Computed values

Task: estimate the DFT (r2SCAN) result for an In atom (bonded to 6 O at 2.10 to 2.42 Å) in amorphous In-Zn oxide (In:Zn = 5:1) (defect-free, quenched sample 5) (remark: such values missed their lab check, which had only other elements; a learned potential made the glass; the sign means little, as η is near 1).
Answer: quadrupole coupling C_Q of ¹¹⁵In 175 MHz and field-gradient asymmetry η 0.98

Q: What does DFT (r2SCAN) give for an In atom (bonded to 5 O at 2.04 to 2.22 Å) in non-crystalline In-Zn oxide of metal composition In:Zn = 2:1 (quenched sample no. 7, free of defects) (remark: such values missed their lab check, which had only other elements; a learned potential made the glass)?
A: The quadrupole coupling C_Q of ¹¹⁵In is 176 MHz and the field-gradient asymmetry η is 0.80.

Task: estimate the DFT (r2SCAN) result for an In atom (bonded to 6 O at 2.11 to 2.29 Å) in a-In–Ga–Zn–O with cation ratio In:Ga:Zn = 2:3:1 (quenched sample no. 3, free of defects) (remark: such values missed their lab check, which had only other elements; a learned potential made the glass).
Answer: quadrupole coupling C_Q of ¹¹⁵In -156 MHz and field-gradient asymmetry η 0.73

Task: estimate the HSE06 on r²SCAN geometries result for an In atom (bonded to 5 O; 3.78 Å from the defect) at interstitial H (charge -1; as a hydroxyl; nearest metals Zn at 2.5 Å, Ga at 2.5 Å, Zn at 2.5 Å, Ga at 2.7 Å and Zn at 3.0 Å) in a-In–Ga–Zn–O with cation ratio In:Ga:Zn = 1:3:6 (remark: such values missed their lab check, which had only other elements; a learned potential made the glass; metals trap two of the electrons, and in HSE06 such forms are almost never as stable as charge +1; includes a lasting rearrangement of the glass).
Answer: quadrupole coupling C_Q of ¹¹⁵In -331 MHz

Q: What does LAK on r²SCAN geometries give for an In atom (bonded to 6 O; 3.56 Å from the defect) at an O vacancy (charge +2; the missing O was bonded to 2 In and 2 Zn; nearest metals Zn at 2.1 Å, In at 2.3 Å, Zn at 2.5 Å, In at 3.0 Å and In at 3.6 Å) in non-crystalline In-Zn oxide of metal composition In:Zn = 1:1 (remark: such values missed their lab check, which had only other elements; a learned potential made the glass; includes a lasting rearrangement of the glass)?
A: The quadrupole coupling C_Q of ¹¹⁵In is 187 MHz.

Task: estimate the LAK on r²SCAN geometries result for an In atom (bonded to 5 O; 3.63 Å from the defect) at an O vacancy with one H 2.3 Å away (charge -1; as H on metal; the missing O was bonded to 2 In and 2 Zn; the metals nearest to the vacant site are Zn at 1.6 Å, In at 1.8 Å, Zn at 1.9 Å, In at 2.3 Å and Ga at 3.4 Å) in amorphous InGaZnO4 generated with a cooling rate of 270 K/ps (remark: such values missed their lab check, which had only other elements; a learned potential made the glass; it may ionize in a larger cell; metals trap two of the electrons, and in HSE06 such forms are almost never as stable as charge +1).
Answer: quadrupole coupling C_Q of ¹¹⁵In -231 MHz

Task: estimate the HSE06 on r²SCAN geometries result for an In atom (with a share of the trapped electrons; neighbours O at 2.14, 2.24 and 2.30 Å; H at 2.10 Å; nearest metal Ga at 2.62 Å; 1.52 Å from the defect) at an O vacancy holding one H (charge -1; as H on metal; the missing O was bonded to 1 In and 2 Ga; nearest metals In at 1.5 Å, Ga at 2.1 Å, Ga at 2.1 Å, In at 3.2 Å and Ga at 3.4 Å) in non-crystalline In-Ga oxide of metal composition In:Ga = 2:1 (remark: such values missed their lab check, which had only other elements; a learned potential made the glass; the structure isn't a minimum in HSE06; it may ionize in a larger cell; metals trap two of the electrons, and in HSE06 such forms are almost never as stable as charge +1).
Answer: quadrupole coupling C_Q of ¹¹⁵In -362 MHz and field-gradient asymmetry η 0.37

Task: estimate the HSE06 on r²SCAN geometries result for an In atom (bonded to 6 O; 3.44 Å from the defect) at an O vacancy holding two H (charge +2; as one H on metal and a hydroxyl; the missing O was bonded to 2 In and 1 Ga; nearest metals In at 2.0 Å, In at 2.1 Å, Ga at 2.8 Å, Ga at 3.0 Å and Ga at 3.4 Å) in a-In–Ga–Zn–O with cation ratio In:Ga:Zn = 3:2:1 (remark: such values missed their lab check, which had only other elements; a learned potential made the glass; the sign means little, as η is near 1).
Answer: quadrupole coupling C_Q of ¹¹⁵In -301 MHz

Task: estimate the LAK on r²SCAN geometries result for an In atom (with a share of the trapped electrons; neighbours O at 2.21, 2.22, 2.34 and 2.64 Å; nearest metal Ga at 3.09 Å; 1.89 Å from the defect) at an O vacancy (charge 0; the missing O was bonded to 2 In and 1 Zn; nearest metals In at 1.9 Å, Zn at 2.3 Å, Zn at 2.6 Å, In at 2.7 Å and Zn at 3.2 Å) in amorphous In-Ga-Zn oxide (In:Ga:Zn = 2:1:2) (remark: such values missed their lab check, which had only other elements; a learned potential made the glass; it may ionize in a larger cell).
Answer: quadrupole coupling C_Q of ¹¹⁵In -201 MHz and field-gradient asymmetry η 0.30

Task: estimate the DFT (r2SCAN) result for an In atom (with a share of the trapped electrons; neighbours O at 2.25, 2.30, 2.35 and 2.44 Å; nearest metal Zn at 3.21 Å; 2.29 Å from the defect) at an O vacancy (charge 0; the missing O was bonded to 1 In, 1 Ga and 1 Zn; nearest metals In at 2.3 Å, Zn at 2.3 Å, Ga at 2.6 Å, Ga at 2.6 Å and Zn at 3.2 Å) in a-In–Ga–Zn–O with cation ratio In:Ga:Zn = 1:4:1 (remark: such values missed their lab check, which had only other elements; a learned potential made the glass; it may ionize in a larger cell; includes a lasting rearrangement of the glass).
Answer: quadrupole coupling C_Q of ¹¹⁵In 199 MHz and field-gradient asymmetry η 0.33

Task: estimate the HSE06 on r²SCAN geometries result for an In atom (bonded to 6 O at 2.08 to 2.44 Å) in a-In–Ga–Zn–O with cation ratio In:Ga:Zn = 10:1:1 (quenched sample no. 7, free of defects) (remark: such values missed their lab check, which had only other elements; a learned potential made the glass).
Answer: quadrupole coupling C_Q of ¹¹⁵In -250 MHz

Q: What does DFT (r2SCAN) give for an In atom (bonded to 6 O; 3.63 Å from the defect) at an O vacancy with one H 2.4 Å away (charge -1; as H on metal; the missing O was bonded to 3 Ga; the metals nearest to the vacant site are Ga at 1.4 Å, Zn at 2.0 Å, Ga at 2.3 Å, Zn at 3.0 Å and Ga at 3.2 Å) in amorphous In-Ga-Zn oxide (In:Ga:Zn = 1:2:1) (remark: such values missed their lab check, which had only other elements; a learned potential made the glass; metals trap two of the electrons, and in HSE06 such forms are almost never as stable as charge +1; the sign means little, as η is near 1)?
A: The quadrupole coupling C_Q of ¹¹⁵In is 195 MHz and the field-gradient asymmetry η is 0.96.

Q: What does LAK on r²SCAN geometries give for an In atom (bonded to 6 O; 3.87 Å from the defect) at an O vacancy (charge 0; the missing O was bonded to 1 In and 3 Ga; nearest metals Ga at 1.6 Å, Ga at 1.7 Å, Ga at 2.3 Å, In at 2.7 Å and Ga at 3.2 Å) in amorphous In-Ga oxide (In:Ga = 1:2) (remark: such values missed their lab check, which had only other elements; a learned potential made the glass; the sign means little, as η is near 1)?
A: The quadrupole coupling C_Q of ¹¹⁵In is -105 MHz.

Q: What does DFT (r2SCAN) give for an In atom (bonded to 6 O; 3.20 Å from the defect) at interstitial H (charge +1; as a hydroxyl; nearest metals Zn at 2.4 Å, Zn at 2.5 Å, Zn at 2.7 Å, Zn at 2.8 Å and Ga at 3.1 Å) in a-In–Ga–Zn–O with cation ratio In:Ga:Zn = 3:1:2 (remark: such values missed their lab check, which had only other elements; a learned potential made the glass)?
A: The quadrupole coupling C_Q of ¹¹⁵In is -68 MHz and the field-gradient asymmetry η is 0.57.

Task: estimate the DFT (r2SCAN) result for an In atom (bonded to 5 O; 3.53 Å from the defect) at an O vacancy holding one H (charge -1; as H on metal; the missing O was bonded to 1 In, 1 Ga and 1 Zn; nearest metals Ga at 1.8 Å, Zn at 2.5 Å, In at 2.6 Å, Zn at 3.0 Å and In at 3.5 Å) in a-In–Ga–Zn–O with cation ratio In:Ga:Zn = 4:2:3 (remark: such values missed their lab check, which had only other elements; a learned potential made the glass; it may ionize in a larger cell; metals trap two of the electrons, and in HSE06 such forms are almost never as stable as charge +1).
Answer: quadrupole coupling C_Q of ¹¹⁵In -182 MHz and field-gradient asymmetry η 0.85

Task: estimate the HSE06 on r²SCAN geometries result for an In atom (neighbours O at 2.13, 2.16, 2.20, 2.25 and 2.28 Å; H at 1.78 Å; nearest metal In at 3.21 Å; 1.78 Å from the defect) at an O vacancy holding two H (charge 0; as two H on metals; the missing O was bonded to 3 In; nearest metals In at 2.1 Å, In at 2.2 Å, In at 2.2 Å, In at 3.0 Å and In at 3.4 Å) in amorphous In-Ga-Zn oxide (In:Ga:Zn = 4:1:1) (remark: such values missed their lab check, which had only other elements; a learned potential made the glass).
Answer: quadrupole coupling C_Q of ¹¹⁵In -293 MHz and field-gradient asymmetry η 0.48